First-principles data

CHCNCH_ads on iridium (111) by rev-vdW-DF2 → nearest surface Ir distance from adsorbate C 2.01 Å, C–H bond length in the adsorbate 1.10 Å, r(C–C) within the adsorbate 1.41 Å, longest carbon-nitrogen bond length in the adsorbate 1.38 Å